reaction Rh(acac)(CO)2* → Rh(acac)(CO)* + CO* on Rh(111) precovered with 10.2 O per nm², 1.57 nm² cell, acac: acetylacetonate by RPBE//rev-vdW-DF2 (remark: any barrier to entering the layer is left out; DFT didn't follow the whole path) -> transition-state level on the energy profile, with the gas-phase reactant as zero 1.28 eV
the reaction NH3* → NH2* + H* on Mo(110) precovered with 1.8 CH2CHCH2 per nm², 1.12 nm² cell by r2SCAN+rVV10//rev-vdW-DF2 (remark: the same calculation in rev-vdW-DF2 missed its lab check on clean surfaces' barriers; any barrier to entering the layer is left out) -> transition-state level on the energy profile, with the gas-phase reactant as zero -0.39 eV
reaction Al(C2H5)2(acac)* → Al(C2H5)(acac)* + C2H5* on Al/Ni-terminated NiAl(110), acac: acetylacetonate by RPBE//rev-vdW-DF2 -> transition-state level on the energy profile, with the gas-phase reactant as zero 2.35 eV
the reaction Ru(PhEt)(chd)* → Ru(cyclo[C(CHCH3)CHCHCHCHCH])(chd)* + H* on Ru(0001) precovered with 3.8 NH per nm², 1.59 nm² cell, PhEt: ethylbenzene, chd: 1,3-cyclohexadiene by r2SCAN+rVV10//rev-vdW-DF2 (remark: the same calculation in rev-vdW-DF2 missed its lab check on clean surfaces' barriers; any barrier to entering the layer is left out) -> transition-state level on the energy profile, with the gas-phase reactant as zero -1.30 eV
C₂H₄* → CH₂CH* + H* on Ir(111) precovered with 3.9 C/nm², surface cell area 1.03 nm² by rev-vdW-DF2 (remark: this method missed its lab check on clean surfaces' barriers; the search may have missed a lower arrangement of the layer; any barrier to entering the layer is left out) -> transition-state level on the energy profile, with the gas-phase reactant as zero -0.70 eV
reaction I2* → 2 I* on Al-terminated θ-CuAl2(001) by RPBE//rev-vdW-DF2 (remark: the path may rise further; only an estimate, as no saddle converged; a reactant or product has no intact minimum) -> transition-state level on the energy profile, with the gas-phase reactant as zero -1.27 eV
the reaction CF2O* → CFO* + F* on Co(0001) by RPBE//rev-vdW-DF2 -> transition-state level on the energy profile, with the gas-phase reactant as zero 0.54 eV
surface dissociation step AlH₂I* + * → AlHI* + H* on Al/Ir-terminated IrAl(110) by RPBE//rev-vdW-DF2 -> transition-state level on the energy profile, with the gas-phase reactant as zero -3.02 eV
surface decomposition of Si₂Cl₆* to SiCl₂SiCl₃* + Cl* on the Si termination of tetragonal-phase MoSi₂(112) by RPBE//rev-vdW-DF2 (remark: the saddle is mainly another motion than the bond's breaking) -> transition-state level on the energy profile, with the gas-phase reactant as zero 1.16 eV
surface reaction SiFI₃(ads) → SiI₃(ads) + F(ads) on C49-TiSi₂(021) with Si termination (lattice parameters a < c < b) by RPBE//rev-vdW-DF2 (remark: the path may rise further; only an estimate, as no saddle converged) -> transition-state level on the energy profile, with the gas-phase reactant as zero 0.56 eV
the reaction RuO4* → RuO3* + O* on Al-terminated RuAl(100) precovered with 2.8 CH3 per nm², 1.07 nm² cell by r2SCAN+rVV10//rev-vdW-DF2 (remark: the same calculation in rev-vdW-DF2 missed its lab check on clean surfaces' barriers; the barrier may be too high, as the path starts above the reactants' lowest state) -> transition-state level on the energy profile, with the gas-phase reactant as zero -7.32 eV, E_TS(covered) − E_TS(clean), both relative to the gas phase 0.19 eV
loss of one Cl atom from adsorbed SiBr₃Cl to the surface, forming SiBr₃* and Cl*, on Si-terminated Mo₃Si(110) by RPBE//rev-vdW-DF2 (remark: DFT didn't follow the whole path) -> transition-state level on the energy profile, with the gas-phase reactant as zero 0.73 eV